Computed values

With r2SCAN, we obtain for tetragonal As1 Cu3 Te4 in I4̄2m a V/N of 26.5 A^3/atom.
Calculations on cubic Fe1 In1 Mn6 O2 in Fm3̄m with r2SCAN yield a DOS within ~0.2 eV of EF of 0.512 states/eV per atom, a near-EF spin polarization of -41.36 % and a highest spin magnetic moment among all atomic sites of 3.731 μ_B.
Calculations on hexagonal C1 Li4 S1 Sr1 in P6̄m2 with PBEsol (remark: doubtful: the gap is so narrow that the bands may be inverted) yield a reciprocal of the direction-averaged inverse hole effective mass of 0.708 mₑ.
With MACE-MPA-0 (machine-learned potential), we obtain for trigonal Ag2 Al3 Co1 in P3m1 a wavenumber of the lowest-lying optical phonon at the Brillouin zone centre (negative if imaginary) of 38.88 1/cm.
With LDA, we obtain for orthorhombic Co3 Mn2 Ni2 Pt1 in Pmm2 (remark: doubtful: it includes the strain energy of another functional's geometry) a formation energy per atom of 0.13 eV per atom.
With r2SCAN, we obtain for tetragonal Al3 Ni4 in I4/mmm a DOS within ~0.2 eV of EF of 0.587 states/eV per atom.
Calculations on tetragonal SiO₂ (silicon(IV) oxide) in I4₁/amd with PBEsol yield a wavenumber of the lowest-lying optical phonon at the Brillouin zone centre (negative if imaginary) of 337.3 1/cm, a mean electronic dielectric constant ε∞ of 3.256, an orientationally averaged refractive index in the long-wavelength limit of 1.804 and a refractive index difference ne − no of 0.018. When SiO2 (amorphous) is measured, the electronic permittivity is 2.13. When SiO2 (quartz, P3121) is measured, the refractive index is 1.55 (visible range) and the size of the birefringence is 0.009 (amethyst quartz).
With PBEsol+DMFT, we obtain for orthorhombic Ag3 Ir3 Ru2 in Pmm2 (same cell size and shape as Ru₂Co₃Ag₃) a largest paramagnetic-state d-shell local moment at long times of 0.313 μ_B, a highest instantaneous on-site magnetic moment of the d electrons of 1.573 μ_B and a quasiparticle mass enhancement 1/Z of 1.169.
With r2SCAN+rVV10, we obtain for orthorhombic CTe₂ (carbon ditelluride) in Pnma a reciprocal of the direction-averaged inverse hole effective mass of 0.755 mₑ.
With PBEsol, we obtain for LuCr4C4 in I4/m a ρ of 7.767 g/cc, an avg. NN distance rNN of 1.957 angstrom, a cell length a of 7.728 angstrom, a lattice parameter c of 3.086 angstrom and a mean distance between the lutetium site and the 8 closest atoms of 2.521 angstrom.
With r2SCAN, we obtain for tetragonal P2 Rh2 Y1 in P4/nmm (under uniaxial strain of +1% in the [001] direction) an average transverse strain of -0.375 %.
With PBEsol, we obtain for monoclinic Li1 O8 P3 in C2/m (remark: doubtful) a me* of 0.81 mₑ.
With r2SCAN, we obtain for orthorhombic Ba3 Sn5 in Cmcm (+3% equibiaxial strain in (001), other strain components zero) a calculated band-gap energy of 0.00 eV.
With HSE06, we obtain for tetragonal Cu2 O2 Sr1 in I4₁/amd a calculated Eg (direct) of 3.282 eV and a reciprocal of the direction-averaged inverse hole effective mass of 0.838 mₑ. As measured, it has a band gap of 3.3 eV (298 K).
Calculations on β-Zn2V2O7 in C2/m with HSE06 yield a calculated band-gap energy of 3.92 eV.
Calculations on rhombohedral Co2 Ge3 Pt5 Si5 in R3m with PBEsol yield a formation energy per atom of -0.16 eV per atom.
Calculations on tetragonal Br1 Cs2 N3 in P4/mbm with SevenNet-0 (machine-learned potential) (remark: without LO-TO splitting) yield an ω_max(Γ) of 2088 1/cm.
Calculations on Sn3InN in Pm-3m with MS2 yield a DOS within ~0.2 eV of EF of 0.499 states/eV per atom.
Calculations on ZnSiO3 in Ibam (-2% uniaxial strain along [001]) with r2SCAN yield a cell length a of 9.390 angstrom, a b-axis lattice constant of 11.06 angstrom, a lattice parameter c of 5.366 angstrom, a ρ of 3.374 g/cc, an avg. NN distance rNN of 1.680 angstrom and a shortest bond length from Si to its first coordination sphere of 1.617 angstrom. As measured, unstrained ZnSiO3 (ilmenite, R-3) has a density of 5.253 g/cm³ (X-ray density, powder X-ray diffraction).
Calculations on cubic Ag1 Cu4 Dy1 in F4̄3m with PBEsol yield a V/N of 14.5 A^3/atom.
With HSE06+D3, we obtain for monoclinic As₂Se₃ (diarsenic triselenide) in C2/m a shortest bond length from Se to its first coordination sphere of 2.403 angstrom and a longest center-to-vertex distance in the Se coordination polyhedron of 2.859 angstrom.
With PET-OMat-S (machine-learned potential), we obtain for tetragonal Al1 Ir4 Mn2 Tl1 in P4/mmm (remark: not the ground state) a formation energy per atom of -0.20 eV per atom.
Calculations on CaAg2S2 in P-3m1 with HSE06 yield a me* of 0.21 mₑ.
Calculations on orthorhombic F7 In1 K1 Tl1 in Imma (Imm2 atomic arrangement with 0% mixed pairs) with SevenNet-l3i5 (machine-learned potential) yield a formation energy per atom of -2.37 eV per atom.